First-principles data

BaZrN₂ (space group P4/nmm, No. 129) was studied in DFT (PBEsol) (remark: doubtful: two programs disagree under PBEsol), where its mean atomic volume equals 17.9 Å³ per atom.
La₂AuZnSi₂ (space group P-6m2, No. 187) was studied in DFT (PBEsol), where its E_f equals -0.75 eV per atom.
Within DFT (PBEsol), Cs₂CaCd₂Se₄ (space group C2/m, No. 12) is found to have a lowest q = 0 optical phonon frequency ν_opt (minus sign if imaginary) of 42.36 cm-1, a mean electronic dielectric constant ε∞ of 5.418 and an isotropically averaged refractive index n(λ → ∞) of 2.328.
Ca₂Rh₃Zn (space group R-3m, No. 166) was studied in HSE06 hybrid DFT, where its mean atomic volume equals 17.7 Å³ per atom.
Within MGGAC, Nb₄Co₃Ir (space group I4/mmm, No. 139) (-4.5% uniaxial strain along [110]) is found to have a density of states within about 0.2 eV of the Fermi energy of 0.953 states/eV per atom.
Within r2SCAN+rVV10, Zr₄Sc₂C₃ (space group C2/m, No. 12) is found to have a density of states within about 0.4 eV of the Fermi energy of 0.575 states/eV per atom and a mixing energy relative to Sc₂C and Zr₂C in the R-3m structure of 1.412 meV/atom.
Within vdW-DF-cx, Zr3SiSe (space group Cmcm) (+0.8% biaxial strain in the (001) plane) is found to have a density of states within about 0.2 eV of the Fermi energy of 0.623 states/eV per atom.
Within DFT (PBEsol), MgZnS2 (space group R-3m) is found to have a calculated band gap of 1.93 eV.